{"formula": "C20H22AuF6N2O6Sb", "sg": "P-1", "xc": "r²SCAN+rVV10", "volume per atom [Å^3/atom]": 10}
{"formula": "Ba2PtIrO6", "sg": "C2/m", "case": "Ir-193 Mossbauer data", "xc": "r2SCAN", "Ir isomer shift relative to Ir metal [mm/s]": 0.21}